DFT results

* bare W(110) versus amorphous Si3N4 with 4.3 NH2 and 4.3 NH per nm², initial uptake of HfCl4 after the inhibitor HCOOH (100 Pa; a full layer wherever it stays), precursor gas at 10 Pa: transition-state theory on rev-vdW-DF2//r2SCAN+rVV10 (no better than guessing on published processes) (remark: this method missed its lab check on sticking probabilities; first steps on ideal surfaces, not a film's selectivity; one patch of a glass that a learned potential made; the limits are for a further step that takes 1 s or no time; the slab has a lower form; this approach missed its lab check on selectivity; uptake on Si3N4 may be too high; uptake on W(110) may be too high) lower estimate of log10 of the relative uptake rate, W(110) vs. Si3N4, at T = 150 °C -9.2, upper bound on log10 of the uptake-rate ratio, W(110) to Si3N4, at 150 °C 8.1